- Ba3LaY3O9 (space group #146): DFT-r2SCAN (remark: doubtful: the cell and its end members may not have kept one structure) energy relative to the composition-weighted average of Ba3Y4O9 and Ba3La4O9 in their R3 forms 4.119 meV per atom